DFT results

Task: estimate the r²SCAN result for Cd2SeS in I-42d (temperature: 300, grain: 50).
Answer: lattice thermal conductivity in its best direction at 300 K by the Boltzmann equation in r2SCAN 7.97 W/(m K), mean lattice thermal conductivity with one isotope of each element at 300 K by the Boltzmann equation in r2SCAN 8.02 W/(m K), share of the heat-carrying phonons' scattering that is by four-phonon collisions at 300 K by the Boltzmann equation in r2SCAN 36.3 %, free path beyond which half of the heat is carried at 300 K by the Boltzmann equation in r2SCAN 223.5 nm, lattice thermal conductivity along a at 300 K by the Boltzmann equation in r2SCAN 7.80 W/(m K) and lattice thermal conductivity along b at 300 K by the Boltzmann equation in r2SCAN 7.80 W/(m K)

Q: What does r²SCAN+rVV10 give for TlGeTe2 in P21/c (temperature: 300)?
A: The lattice thermal conductivity in its best direction at 300 K by the Boltzmann equation in r2SCAN is 0.52 W/(m K), the mean lattice thermal conductivity with one isotope of each element at 300 K by the Boltzmann equation in r2SCAN is 0.40 W/(m K), the share of the heat-carrying phonons' scattering that is by four-phonon collisions at 300 K by the Boltzmann equation in r2SCAN is 12.9 %, the free path beyond which half of the heat is carried at 300 K by the Boltzmann equation in r2SCAN is 11.0 nm, the lattice thermal conductivity along a at 300 K by the Boltzmann equation in r2SCAN is 0.52 W/(m K) and the lattice thermal conductivity along b at 300 K by the Boltzmann equation in r2SCAN is 0.33 W/(m K).

Q: What does r²SCAN give for AlS in P2/m (temperature: 300)?
A: The lattice thermal conductivity in its best direction at 300 K by the Boltzmann equation in r2SCAN is 19.98 W/(m K), the mean lattice thermal conductivity with one isotope of each element at 300 K by the Boltzmann equation in r2SCAN is 10.71 W/(m K), the share of the heat-carrying phonons' scattering that is by four-phonon collisions at 300 K by the Boltzmann equation in r2SCAN is 7.7 %, the free path beyond which half of the heat is carried at 300 K by the Boltzmann equation in r2SCAN is 54.6 nm, the lattice thermal conductivity along a at 300 K by the Boltzmann equation in r2SCAN is 10.47 W/(m K) and the lattice thermal conductivity along b at 300 K by the Boltzmann equation in r2SCAN is 19.98 W/(m K).

Q: What does r²SCAN give for Be2SiO4 in Pmn21 (temperature: 300)?
A: The lattice thermal conductivity in its best direction at 300 K by the Boltzmann equation in r2SCAN is 86.14 W/(m K), the mean lattice thermal conductivity with one isotope of each element at 300 K by the Boltzmann equation in r2SCAN is 71.16 W/(m K), the share of the heat-carrying phonons' scattering that is by four-phonon collisions at 300 K by the Boltzmann equation in r2SCAN is 1.9 %, the free path beyond which half of the heat is carried at 300 K by the Boltzmann equation in r2SCAN is 139.7 nm, the lattice thermal conductivity along a at 300 K by the Boltzmann equation in r2SCAN is 56.69 W/(m K) and the lattice thermal conductivity along b at 300 K by the Boltzmann equation in r2SCAN is 68.53 W/(m K).

Task: estimate the r²SCAN result for Co2Ba5N4 in P4/ncc (temperature: 300) (remark: without scattering by spins).
Answer: lattice thermal conductivity in its best direction at 300 K by the Boltzmann equation in r2SCAN 1.18 W/(m K), mean lattice thermal conductivity with one isotope of each element at 300 K by the Boltzmann equation in r2SCAN 1.10 W/(m K), lattice thermal conductivity along a at 300 K by the Boltzmann equation in r2SCAN 1.06 W/(m K), lattice thermal conductivity along b at 300 K by the Boltzmann equation in r2SCAN 1.06 W/(m K) and lattice thermal conductivity along c at 300 K by the Boltzmann equation in r2SCAN 1.18 W/(m K)

Q: What does r²SCAN give for HfB2O5 in P21/c (temperature: 300)?
A: The lattice thermal conductivity in its best direction at 300 K by the Boltzmann equation in r2SCAN is 15.85 W/(m K), the mean lattice thermal conductivity with one isotope of each element at 300 K by the Boltzmann equation in r2SCAN is 13.30 W/(m K), the share of the heat-carrying phonons' scattering that is by four-phonon collisions at 300 K by the Boltzmann equation in r2SCAN is 2.1 %, the free path beyond which half of the heat is carried at 300 K by the Boltzmann equation in r2SCAN is 133.8 nm, the lattice thermal conductivity along a at 300 K by the Boltzmann equation in r2SCAN is 14.09 W/(m K) and the lattice thermal conductivity along b at 300 K by the Boltzmann equation in r2SCAN is 11.83 W/(m K).

Task: estimate the r²SCAN result for LaYO2(O2) in Cm.
Answer: lattice thermal conductivity in its best direction at 300 K by the Boltzmann equation in r2SCAN 9.38 W/(m K)

Q: What does r²SCAN give for ZnHgTe2 in Pna21?
A: The lattice thermal conductivity in its best direction at 300 K by the Boltzmann equation in r2SCAN is 1.02 W/(m K).